Simulation summary

formula & symmetry & case & theory & result \\
\hline
ordered PtGe$_{0.5}$Si$_{0.5}$ & - & (100)-oriented film, about 7 Å thick, orientation given in the ordered crystal's axes, with lead in place of the outermost germanium & r2SCAN+SOC & density of states N(E) averaged over approximately E$_F$ ± 0.2 eV 0.375 states/eV per atom \\
tetragonal strontium copper antimonide (SrCu$_2$Sb$_2$) & P4/nmm & Cd$_{Sb}$ (5-fold site), doped with 12.5% cadmium & GGA-PBEsol & density of states N(E) averaged over approximately E$_F$ ± 0.4 eV 0.292 states/eV per atom \\